Simulation summary

According to transition-state theory on r2SCAN+rVV10 with PBEsol's prefactor, a single Ni atom adsorbed at the B step edge (triangular microfacet) of Ru(0001) (remark: this method missed its lab check on barriers; the program warned about an electronic state; the slab's magnetism may be an artefact) has a k_edge per path for hopping along the step foot (T = 25 °C) of 6200 s⁻¹, a k_edge per path for hopping along the step foot (T = 100 °C) of 300000 s⁻¹, a k_edge per path for hopping along the step foot (T = 250 °C) of 2.5e+07 s⁻¹ and a k_edge per path for hopping along the step foot (T = 400 °C) of 2.9e+08 s⁻¹. According to r2SCAN+rVV10//rev-vdW-DF2, the splitting of surface-bound SiBr2Cl into surface-bound SiBr2 and one chlorine adatom on the molybdenum/silicon-terminated (110) face of tetragonal MoSi2 (remark: not checked against measurements) has a surface reaction energy ΔE, each adsorbate in its own cell of -0.22 eV. According to rev-vdW-DF2//r2SCAN+rVV10, the reaction HCl(g) → HCl(surface, split or whole) on surface formed by adsorbing 2.2 HCl per nm² on hydroxylated MgO(111) with 13.1 bridging OH groups per nm² (A = 0.92 nm² per surface cell) (remark: not checked against measurements) has an integral reaction energy at this coverage, averaged from zero coverage of -0.86 eV and a mean ΔE_rxn from 1.1 nm⁻² up to this coverage of -0.69 eV. According to HSE06 on r2SCAN geometries, an In atom (bonded to 6 O; 3.47 Å from the defect) at an O vacancy (charge +2; the missing O was bonded to 2 In and 2 Ga; nearest metals Ga at 2.1 Å, In at 2.3 Å, Ga at 2.4 Å, In at 2.7 Å and Ga at 3.3 Å) in amorphous In-Ga-Zn-O (In:Ga:Zn = 2:3:1) (remark: such values missed their lab check, which had only other elements; a learned potential made the glass) has an indium-115 quadrupolar coupling C_Q of -249 MHz. According to transition-state theory with Eckart tunneling on ωB97M-V//ωB97X-D3(BJ), the gas-phase protolysis SiClI(CH3)2 + HI → SiClI2CH3 + CH4 (remark: this method missed its lab check on rates) has a log₁₀ of the second-order rate constant (cm³ molecule⁻¹ s⁻¹) in the infinite-pressure limit at 100 °C of -40.2, a log₁₀ of the second-order rate constant (cm³ molecule⁻¹ s⁻¹) in the infinite-pressure limit at 200 °C of -34.7, a log₁₀ of the second-order rate constant (cm³ molecule⁻¹ s⁻¹) in the infinite-pressure limit at 300 °C of -31.0 and a log₁₀ of the second-order rate constant (cm³ molecule⁻¹ s⁻¹) in the infinite-pressure limit at 400 °C of -28.4. At the PBEsol ΔSCF on r2SCAN geometries level, an added Cl atom (bonded to 3 Ti at 2.45 to 2.50 Å and 2 Hf at 2.57 to 2.62 Å; 1.5 Å into the orthorhombic Hf0.5Zr0.5O2 from the electrode's outer plane that the polarization points towards) at interstitial Cl (1.5 Å into the orthorhombic Hf0.5Zr0.5O2 from the electrode's outer plane that the polarization points towards) in a stack of orthorhombic Hf0.5Zr0.5O2 sandwiched between two TiN(111) electrodes with 5.6 extra O/nm² (remark: atoms' shifts narrowly missed their lab check; one small model of the interface; the oxide has a head-to-head domain wall; includes a wider rearrangement of the stack; atoms move off their sites; the oxide's binding energies are probably too high) shows a Cl 2p3/2 XPS peak position in binding energy (EF = 0, calibrated to one measured peak) of 201.41 eV. At the hybrid DFT (HSE06) level, the Y_Zr–C_O complex in baddeleyite (ZrO2) (charge 0, spin 1/2, on the O site with 3 Zr at a mean 2.09 Å, about C1 symmetry, nucleus: Zr with 7 O at 2.07 to 2.26 Å, 3.12 Å from the atom with the most spin) (remark: the isotropic part is numerically unsure by about 3 MHz; the isotropic part lacks core polarization) shows an isotropic component of the ⁹¹Zr hyperfine tensor of -8.30 MHz. According to HSE06 on r2SCAN geometries, an O atom (bonded to 3 Ga; 3.61 Å from the defect) at interstitial H (charge -1; as a hydroxyl; nearest metals Ga at 2.4 Å, Ga at 2.4 Å, Ga at 2.5 Å, Ga at 3.0 Å and Ga at 3.2 Å) in amorphous-phase Ga2O3 (remark: such values missed their lab check; a learned potential made the glass; metals trap two of the electrons) has a ¹⁷O QCC (C_Q) of 5.48 MHz.